Calculated properties

When gaseous RhHCl3F is calculated with PW6B95-D3(BJ)//ωB97X-D3(BJ) (remark: the singlet is spin-contaminated, so the true gap may be twice this; a species has a lower, rearranged form), the singlet energy relative to the triplet is 6.1 kJ mol⁻¹.
We ran PBE0-D3(BJ)//ωB97X-D3(BJ) on gaseous Mo(NH2)2Cl2 and found that its singlet energy relative to the triplet is 22.6 kJ mol⁻¹.
We ran ωB97M-V//ωB97X-D3(BJ) on gaseous Mo(NH2NH)Br3 (remark: the singlet is spin-contaminated, so the true gap may be twice this) and found that its singlet energy relative to the triplet is 33.3 kJ mol⁻¹.